DFT results

Formula	Theory	Remark	Result
crystalline MgMo on top of Al2O3, interfacial oxygen 2 nm⁻²	DFT-r2SCAN	a learned potential made the glass	vacuum WF of the gate electrode with the dielectric removed 3.768 eV; ideal work of separation with unrelaxed surfaces 2.617 J m⁻²
interface of GaAs with AlGaAs (Al content 81.25%), pseudomorphic on GaAs(110)	HSE06 + spin-orbit coupling	-	conduction band offset ΔEc (positive if lower in GaAs) 0.188 eV; valence band offset ΔEv (positive if lower in Al0.8125Ga0.1875As) 0.468 eV; calculated Eg(GaAs) 1.304 eV; calculated Eg(Al0.8125Ga0.1875As) 1.961 eV
WN(0001) on a GaP(111)B substrate	r²SCAN+rVV10	-	shortest nearest-neighbor distance across the interface 2.39 Å; interface dipole potential step ΔV 0.18 eV
Ta0.6Ge0.4O2.3 on 4H-SiC	DFT-r2SCAN	a learned potential made the glass	dielectric film density 5.587 g/cm^3; high-frequency dielectric constant of the insulator 3.335
SrSn(010) on a Cu(111) substrate	r²SCAN+rVV10	-	work of separation 1.48 J m⁻²; shortest nearest-neighbor distance across the interface 2.68 Å; contact potential difference Φ(SrSn) − Φ(Cu) -3.00 eV
PtGa2/diamond(100) contact	r²SCAN with HSE06 band edges	this method failed its lab check	electron injection barrier 4.75 eV; hole injection barrier 0.54 eV
ScPO4(100) (zircon structure)/Ru(0001) interface	r²SCAN+rVV10	this method failed a lab check: a work of adhesion's change between two substrates	work of separation 0.93 J m⁻²; adhesion work (no more than twice the surface energy of the metal) 0.93 J m⁻²; θc 136 deg
CsF(100)/CaF2(110) interface	r²SCAN+rVV10 with HSE06 band edges	-	valence band offset ΔEv (positive if lower in CaF2) 0.76 eV; conduction band offset ΔEc (positive if lower in CaF2) -1.39 eV